B3LYP-D4/C-PCM with no outer waters gives [CeF₅(OH)]³⁻ dissolved in water (octahedral, S = 1/2) a highest harmonic vibrational frequency of 3822 1/cm.